Computed values

A Hf atom (bonded to 6 O at 1.99 to 2.31 Å; 3.1 Å into the monoclinic HfO2(010) from the electrode's outer plane) in a stack of monoclinic HfO2(010) between W(110) electrodes was studied in PBEsol ΔSCF on r2SCAN geometries (remark: atoms' shifts narrowly missed their lab check; one small model of the interface; a final state screened by an electron from the metal, up to 1 eV under the poorly screened one; the oxide's binding energies are probably too high), where its Fermi-referenced Hf 4f binding energy of the solid minus the vacuum-referenced value for HfF4 gas equals -8.81 eV.
A Hf atom (bonded to 6 O at 2.06 to 2.19 Å; 2.6 Å from the defect's centre; 2.9 Å into the monoclinic HfO2(010) from the electrode's outer plane) at interstitial H (2.2 Å into the monoclinic HfO2(010) from the electrode's outer plane) in a stack of metal-insulator-metal stack of monoclinic (010) HfO2 with (001) TiN electrodes and an additional oxygen dose of 3.7 × 10¹⁴ atoms/cm² was studied in LAK ΔSCF on r2SCAN geometries (remark: atoms' shifts narrowly missed their lab check; one small model of the interface; a final state screened by an electron from the metal, up to 1 eV under the poorly screened one; the oxide's binding energies are probably too high), where its Fermi-referenced Hf 4f binding energy of the solid minus the vacuum-referenced value for HfF4 gas equals -7.96 eV.
Within LAK ΔSCF on r2SCAN geometries, a Hf atom (bonded to 5 O at 2.01 to 2.27 Å and 1 Al at 3.02 Å; 2.6 Å into the amorphous HfO2 from the electrode's outer plane) in a stack of amorphous HfO2 layer between (001)-oriented Ti3AlC electrodes (remark: atoms' shifts narrowly missed their lab check; one small model of the interface; the stack's own moments are left out; a final state screened by an electron from the metal, up to 1 eV under the poorly screened one; the oxide's binding energies are probably too high) is found to have a Fermi-referenced Hf 4f binding energy of the solid minus the vacuum-referenced value for HfF4 gas of -8.60 eV.